Calculated properties

An O atom (bonded to 2 In and 1 Ga at 1.84 to 2.11 Å) in low-density a-InGaZnO$_{4}$ model with ρ = 5.53 g·cm⁻³ (pristine, quenched model 8) was studied in r2SCAN (remark: such values missed their lab check; a learned potential made the glass), where its C_Q(¹⁷O) equals 5.39 MHz and its asymmetry parameter of the nuclear quadrupole interaction equals 0.08.